Calculated properties

r2SCAN+rVV10 gives ZrHSeCl (R3m) an energy above hull of 0.0 meV/atom, a cohesive energy of 4.59 eV/atom and a density of 4.76 g/cm³.
r2SCAN+rVV10 gives BeZnI4 (I222) a hole mass (along b) of 0.88 m_e, a hole mass (along c) of 1.0 m_e and a hole mass (along a) of 1.9 m_e.